Simulation summary

r²SCAN+rVV10 run on La6As3TeS2 (space group #12) finished: Bader partial charge averaged over La sites = 1.61 e, Bader partial charge averaged over As sites = -1.78 e, Bader partial charge averaged over Te sites = -1.35 e, Bader partial charge averaged over S sites = -1.50 e
DFT (r2SCAN) run on Y3PO3 (space group C2/m) finished: Bader partial charge averaged over Y sites = 2.11 e, Bader partial charge averaged over P sites = -1.94 e, Bader partial charge averaged over O sites = -1.46 e
DFT (r2SCAN) run on CuCaKH4 (space group #11) finished: Bader partial charge averaged over K sites = 0.81 e, Bader partial charge averaged over Ca sites = 1.48 e, Bader partial charge averaged over Cu sites = 0.02 e, Bader partial charge averaged over H sites = -0.58 e
r²SCAN+U+rVV10 run on CrTlI4 (space group #15) finished: Bader partial charge averaged over Tl sites = 0.64 e, Bader partial charge averaged over Cr sites = 1.25 e, Bader partial charge averaged over I sites = -0.47 e